| crystal | symmetry | functional | remark | Debye temperature from elastic constants [K] |
|---|---|---|---|---|
| ZnGeN2 | R-3m, no. 166 | DFT (PBEsol) | - | 588.5 |
| PbGe3O8 | Cmmm, no. 65 | DFT (PBEsol) | - | 544.9 |
| Mg6ZnO7 | I4/mmm, no. 139 | DFT (PBEsol) | - | 836.4 |
| Pt4ZnCuAl2 | Cmmm | HSEsol | - | 348.2 |
| BaSrPd2Ga2Sn4 | Amm2, no. 38 | DFT (PBEsol) | - | 225.8 |
| Pt2CuIn | Pmmm, no. 47 | PET-OMat-S (machine-learned potential) | - | 254.7 |
| CaScSeS | R3m, no. 160 | DFT (PBEsol) | - | 428.0 |
| NaLiSn2F6 | R3, no. 146 | r2SCAN meta-GGA | doubtful | 200.1 |
| PtCd5 | Cmmm | r2SCAN meta-GGA | - | 176.1 |
| AgCu2VSe4 | P-42m | HISS+SOC | - | 194.9 |
| CaLaAuZn | F-43m, no. 216 | DFT (PBEsol) | - | 208.6 |
| AuInTe2 | R3m, no. 160 | DFT (PBEsol) | - | 135.7 |